r2SCAN meta-GGA predicts that a defect pair of Zn at the Ga position and Te at the As position in zincblende GaAs (charge 0, atom: Te with 3 Ga at 2.65 Å and 1 Zn at 2.68 Å, part of the defect) has a ground-state Bader charge of Te of -0.50 e.

r2SCAN meta-GGA gives a defect pair of In at the Cd position and Ag at the Cd position in zincblende CdTe (space group F-43m) (charge 0, atom: Te with 1 In at 2.80 Å, 1 Ag at 2.82 Å and 2 Cd at 2.85 to 2.86 Å, 2.8 Å from the defect) a ground-state Bader charge of Te of -0.52 e and a shift in the QTAIM atomic charge of Te from its value in the defect-free crystal of 0.08 e.